| Compound | Symmetry | Method | Result |
|---|---|---|---|
| triclinic FrHI4 | P-1 | r²SCAN+rVV10 | mean Bader basin volume V_Bader of Fr 45.3 Å^3; mean Bader basin volume V_Bader of H 6.3 Å^3; mean Bader basin volume V_Bader of I 48.5 Å^3 |
| rhombohedral Mg3(BO3)2 | R-3c | r²SCAN | effective mass of conduction electrons within the a–b plane 0.53 mₑ; effective electron mass in the c direction 0.37 mₑ |
| monoclinic Pt8Cu2Sn | C2/m | r²SCAN | PDOS(E_F) of platinum 5d orbitals per eV per atom of Pt 0.87; PDOS(E_F) of copper 3d orbitals per eV per atom of Cu 0.21; PDOS(E_F) of tin 5s orbitals per eV per atom of Sn 0.068; PDOS(E_F) of tin 5p orbitals per eV per atom of Sn 0.20 |
| MgPd2In2 | P4/mbm | r²SCAN | D(E_F) 0.21 per eV per atom |